Simulation summary

compound & space group & case & method & remark & ΔE_sub [eV] \\
\hline
trigonal Co₂AlSi₂ & P3̄m1 & substitutional Pt impurity at the Al site (PtAl), on 1 of 6 sublattice sites & SCAN+rVV10 & doubtful: it includes the strain energy of another functional's geometry & 1.6 \\